First-principles data

amorphous InGaZnO4, O atom (bonded to 3 In and 1 Ga; 3.24 Å from the defect) at an O vacancy (charge 0; the missing O was bonded to 3 In and 1 Zn; nearest metals Zn at 1.6 Å, In at 1.6 Å, In at 2.3 Å, In at 2.5 Å and Ga at 3.6 Å)
functional: HSE06 on r²SCAN geometries
remark: such values missed their lab check; a learned potential made the glass
NQCC C_Q for ¹⁷O: 1.87 MHz

non-polar orthorhombic (Pbcn) Hf0.5Zr0.5O2 with Ge on 3.12% of the cation sites and uncompensated vacancies on 1.56% of the O sites, stress-free, one quasi-random Zr16Hf15GeO63 cell
functional: HSE06 on r²SCAN+rVV10 geometries
remark: not checked against measurements
computed energy band gap (counting any defect levels): 3.69 eV